DFT results

With harmonic transition-state theory on optB88-vdW//rev-vdW-DF2, we obtain for the reaction TiCl4* + Si* → TiCl3* + SiCl* on Si-terminated C54-TiSi2(111) (remark: the same calculation in rev-vdW-DF2 missed its lab check on barriers) a log10 of the backward rate constant in site⁻¹ s⁻¹ at 300 °C and unit coverages of 6.0.